DFT results

* elementary step AlI3* + * → AlI2* + I* on θ-CuAl2(001) with Al termination: r2SCAN+rVV10//rev-vdW-DF2 (remark: the same calculation in rev-vdW-DF2 missed its lab check; an earlier saddle may be higher; no saddle was found on the path) E_max(proposed path) − E(adsorbed reactant) 0.19 eV, barrier along the proposed path, relative to the gas-phase reactant -1.95 eV
* reaction Ru(Me-amd)* → Ru* + Me-amd* on Ru(10-15), Me-amd: N,N'-dimethylacetamidinate: optB88-vdW//rev-vdW-DF2 (remark: the same calculation in rev-vdW-DF2 missed its lab check; no saddle was found on the path) E_max(proposed path) − E(adsorbed reactant) 0.22 eV
* SiHCl(ads) → SiH(ads) + Cl(ads) on the Rh(211) surface: optB88-vdW//rev-vdW-DF2 (remark: the same calculation in rev-vdW-DF2 missed its lab check; no saddle, as the path falls straight to the products; the top lies below the separated reactants or products) E_max(proposed path) − E(adsorbed reactant) -0.14 eV
* the reaction AlCl3* → AlCl2* + Cl* on Al-terminated RuAl(100): r2SCAN+rVV10//rev-vdW-DF2 (remark: the same calculation in rev-vdW-DF2 missed its lab check; no saddle was found on the path) E_max(proposed path) − E(adsorbed reactant) 0.69 eV, barrier along the proposed path, relative to the gas-phase reactant -1.97 eV
* AlF3(ads) → AlF2(ads) + F(ads) on NiAl(110) with mixed Al/Ni termination: RPBE//rev-vdW-DF2 (remark: no saddle was found on the path) E_max(proposed path) − E(adsorbed reactant) 0.65 eV, barrier along the proposed path, relative to the gas-phase reactant -0.56 eV
* decomposition of adsorbed CHCCCHCHC to adsorbed CCHCHC and adsorbed CHC on Ir(211) with 5.5 preadsorbed O atoms per nm², in-plane cell area 1.09 nm²: rev-vdW-DF2 (remark: this method missed its lab check on clean surfaces' barriers; the barrier may be far too high, as the top wasn't joined to the reactant; no saddle, as the path falls straight to the products) E_max(proposed path) − E(adsorbed reactant) 1.25 eV, highest energy on the proposed pathway, referenced to products adsorbed on separate slabs 1.90 eV
* N–O bond scission of NO* to N* + O* over Mo(110): r2SCAN+rVV10//rev-vdW-DF2 (remark: the same calculation in rev-vdW-DF2 missed its lab check; no saddle was found on the path) E_max(proposed path) − E(adsorbed reactant) 0.00 eV
* the reaction Co(CH3CH(CH2)NC(CH3)NCH(CH3)CH3)(iPr-amd)* → Co(iPr-amd)* + CH3CH(CH2)NC(CH3)NCH(CH3)CH3* on Co/Si-terminated CoSi(100), iPr-amd: N,N'-diisopropylacetamidinate: RPBE//rev-vdW-DF2 (remark: the barrier may be far too high, as the path may not begin at the reactant's lowest pose; an earlier saddle may be higher; no saddle was found on the path) E_max(proposed path) − E(adsorbed reactant) 0.72 eV
* reaction AlCpI2* → AlI2* + (Cp)* on Al-terminated γ-TiAl(110): rev-vdW-DF2 (remark: this method missed its lab check; no saddle was found on the path) E_max(proposed path) − E(adsorbed reactant) 0.73 eV, barrier along the proposed path, relative to the gas-phase reactant -1.19 eV
* the reaction Mo(cyclo[CCHCHCHCHCH])* → Mo* + cyclo[CCHCHCHCHCH]* on Si-terminated Mo3Si(110): RPBE//rev-vdW-DF2 (remark: no saddle was found on the path; the top lies below the separated reactants or products) E_max(proposed path) − E(adsorbed reactant) 1.07 eV
* Ta(CH3O)5* dissociation to Ta(CH3O)4* + CH3O* on Al3Ta(110)-Al: optB88-vdW//rev-vdW-DF2 (remark: the same calculation in rev-vdW-DF2 missed its lab check; no saddle, as the path falls straight to the products) E_max(proposed path) − E(adsorbed reactant) 0.41 eV, barrier along the proposed path, relative to the gas-phase reactant -3.14 eV
* MoSi2(10-11) surface reaction SiHCH3* → SiCH3* + H* (hexagonal crystal structure, Si-terminated slab): optB88-vdW//rev-vdW-DF2 (remark: the same calculation in rev-vdW-DF2 missed its lab check; no saddle was found on the path) E_max(proposed path) − E(adsorbed reactant) 0.02 eV
* the reaction TaNBr3* → TaNBr2* + Br* on N-terminated ε-TaN(10-11): rev-vdW-DF2 (remark: this method missed its lab check; no saddle was found on the path) E_max(proposed path) − E(adsorbed reactant) 0.00 eV
* scission of surface-bound Al(CH3)Cl into surface-bound AlCl and CH3 on Co(0001): r2SCAN+rVV10//rev-vdW-DF2 (remark: the same calculation in rev-vdW-DF2 missed its lab check; no saddle, as the path falls straight to the products) E_max(proposed path) − E(adsorbed reactant) 0.28 eV
* reaction AlCpI2* → AlCpI* + I* on Al/Ir-terminated IrAl(110): r2SCAN+rVV10//rev-vdW-DF2 (remark: the same calculation in rev-vdW-DF2 missed its lab check; no saddle was found on the path) E_max(proposed path) − E(adsorbed reactant) 0.30 eV, barrier along the proposed path, relative to the gas-phase reactant -3.80 eV
* the reaction TiNI* → TiN* + I* on N/Ti-terminated TiN(100): r2SCAN+rVV10//rev-vdW-DF2 (remark: the same calculation in rev-vdW-DF2 missed its lab check; no saddle was found on the path) E_max(proposed path) − E(adsorbed reactant) 1.23 eV